Computed values

Within LDA, GaCo3Sc2 (P6_3/mmc, hexagonal) is found to have an average DOS within approximately ±0.4 eV of the Fermi level of 1.226 states/eV per atom.
Within HSE06, the (100) face of RuTiZr2N4 (P2_1/m, monoclinic) (film 10.2 angstroms in thickness) is found to have a work function φ of 4.4 eV.
Within HSE06, the (11-20) face of sodium hydrogen sulfide (R3m, rhombohedral) (film 19.9 angstroms in thickness) is found to have a calculated bandgap energy of 4.2 eV.
The (110) face of RuCrNb2 (P4/mmm, tetragonal) (film 4.4 angstroms in thickness) was studied in PBEsol+DMFT, where its largest paramagnetic-state d-shell local moment at long times equals 1.416 μ_B, its highest instantaneous on-site magnetic moment of the d electrons equals 2.490 μ_B and its mass enhancement factor equals 2.015.
Within HSE06, the (100) face of Hg2CdSeTe2 (Imm2, orthorhombic) (film 9.0 angstroms in thickness) is found to have a calculated bandgap energy of 1.3 eV.
The (101) face of CuPt5Mg4 (P4/mmm, tetragonal) (film 11.6 angstroms in thickness) was studied in r2SCAN, where its average nearest-neighbour interatomic distance equals 2.637 Å, its geometric slab thickness excluding atomic radii equals 10.89 Å and its minimum interatomic distance equals 2.546 Å.
AlCu2Ni (I4/mmm, tetragonal) was studied in rev-vdW-DF2 (remark: doubtful: it includes the strain energy of another functional's geometry), where its E_form equals -0.3 eV/atom.
A neutral Sb vacancy (site 2 of 3) in In4PSb3 (R3m) (32-atom cell) was studied in r2SCAN, where its average displacement of first-nearest-neighbor atoms away from the defect site equals -0.216 Å and its largest host-atom relaxation distance equals 0.405 Å.